Calculated properties

Rh2S3, (0001) film, about 8 Å thick, with In for the outermost Rh | HSE06@PBE | theoretical E_gap 2.01 eV
monoclinic LiPSe2 (space group #9), point defect I_Se (2-fold site), biaxially strained by +2.4% in the ordered crystal's own (100) plane, 1 out of 16 | RPBE (remark: doubtful: it includes the strain energy of another functional's geometry) | substitution energy E_sub 0.96 eV
CoAgAl2 (space group P4/mmm) | LDA | net spin moment 0.08 μB per atom
Ag2O, (111) film, about 11 Å thick, with Se for the outermost O | PBEsol | IP 5.10 eV
Ru2Al3, (001) film, about 7 Å thick, with Co for the outermost Al | PBE | work function Φ 4.27 eV
cubic In2AgNa3 (space group #227), point defect Au_Ag, 1 out of 4 | PBEsol | DOS near EF (about ±0.4 eV) 0.343 states/eV per atom
hexagonal ordered Hf0.5Ti0.5N (space group #187), (11-20) facet, 4.6 Å thick layer | PBEsol | work function Φ 3.21 eV
trigonal Al2GaN3 (space group #164), (11-20) facet, 5.8 Å thick layer | r²SCAN | IP 4.81 eV
HfTaN2 (space group P-6m2), neutral N interstitial, 36-atom cell | r²SCAN | largest host-atom relaxation distance 0.297 Å
orthorhombic Ti3NbSi4 (space group #47), point defect Va_Si⁰ (site 2 of 2), 32-atom host supercell | LDA | mean outward NN displacement Δr around the defect -0.029 Å | largest host-atom relaxation distance 0.077 Å
tetragonal Ge2Si5C (space group #82), (100) facet, 10.5 Å thick layer | PBE | IP 4.83 eV
marcasite-type iron diselenide, (010) facet, 14.5 Å thick layer | HSE06 (remark: doubtful) | electron affinity (EA) 4.85 eV